First-principles data

AgBiMo2O8 (I-4) / DFT-r2SCAN / rms displacement at 298 K (Ag, c): 0.103 Å / rms displacement at 298 K (Ag, perpendicular to c): 0.115 Å / rms displacement at 298 K (Bi, c): 0.107 Å / rms displacement at 298 K (Bi, perpendicular to c): 0.096 Å / rms displacement at 298 K (Mo, c): 0.095 Å / rms displacement at 298 K (Mo, perpendicular to c): 0.080 Å